Calculated properties

| crystal | case | functional | remark | binding energy (positive if bound) relative to interstitial H 7.3 Å into the bixbyite In2O3 (Fermi level at mid-gap of bixbyite In2O3) [eV] | binding energy (positive if bound) relative to interstitial H 7.3 Å into the bixbyite In2O3 (Fermi level at the CBM of bixbyite In2O3) [eV] |
|---|---|---|---|---|---|
| C on O's site with added H near the interface of amorphous Al2O3 on bixbyite In2O3(001) | 0.4 Å into the amorphous Al2O3 from interface 1 | DFT (r2SCAN) | one site in one model; includes a wider rearrangement of the stack; the passivant doesn't stay bonded at the defect; an unsure charge correction; not checked against measurements | 0.54 | 0.54 |